| Formula | Space group | Functional | Remark | Electron band mass [m_0] |
|---|---|---|---|---|
| Li2SrPbP2 | P-3m1 | TASK | - | 0.24 |
| ordered BaS0.2Se0.8 | Immm | AM05 | doubtful | 0.43 |
| Mo3S4SeTe | Cm | DFT (LDA) | - | 0.56 |
| CdZn3O4 | Amm2 | AM05 | - | 0.11 |
| ordered Rb1.5K1.5TeF | Fmmm | TASK | - | 0.46 |
| ordered Cs0.5Na0.5MgSb | P4mm | DFT-PBEsol | - | 0.14 |
| Cd2Al2Se5 | P-3m1 | DFT-r2SCAN | - | 0.17 |
| ordered K1.5Rb0.5AuP | Pm | DFT-PBEsol | - | 0.29 |
| Ca2SnPb3Te6 | C2 | vdW-DF3-opt1 | doubtful | 0.15 |
| Ga6PAs5 | C222 | r2SCAN+D3(BJ)-ATM | - | 0.07 |
| Li8PoTe3 | Pm-3m | DFT-PBEsol | - | 0.33 |
| AsP5 | Cm | HSE06+D3(BJ) | doubtful | 0.28 |
| CdIn2HfO6 | R3 | DFT-PBEsol | - | 0.26 |
| Rb3BrI2 | P-3m1 | PBEsol+D3(BJ) | - | 0.33 |
| ordered Cd0.6Zn0.4S0.8Se0.2 | R3m | WC | - | 0.10 |
| ordered Sr0.8Ba0.2S | I4/mmm | WC | - | 0.40 |
| ordered Mg0.25Hg0.75S0.5Se0.5 | Fmm2 | r2SCAN+D3(BJ) | - | 0.07 |
| Ga2AlPAs2 | P3m1 | DFT-r2SCAN | - | 0.09 |
| ordered Cd0.5Hg0.5Sb2S4 | C2/m | r2SCAN+rVV10 | - | 0.30 |
| SrCaAuBi | F-43m | DFT-r2SCAN | doubtful: two programs disagree under PBEsol | 0.14 |
| Na3H2F | Immm | r2SCAN+SOC | - | 0.53 |
| KNa4CuO2Se | P4/mmm | LDA+U | - | 0.50 |
| Si6Sn2CGe3 | Fmm2 | HSE12s | - | 0.25 |
| Ga6N5As | P31m | DFT-PBEsol | - | 0.12 |